We ran DFT (r2SCAN) on wurtzite GaN doped with Sc (41.7% of all cation sites), with the dopants filling adjacent c-planes in sequence (stress-free, Ga28Sc20N48 cell) and found that its a-axis length is 3.314 Å and its c lattice parameter is 5.309 Å.